Computed values

We ran PBEsol on Mg4La6BC [C2/m] and found that its formation energy referenced to the Cmmm phases of Mg2La3C and Mg2La3B is 1.079 meV per atom.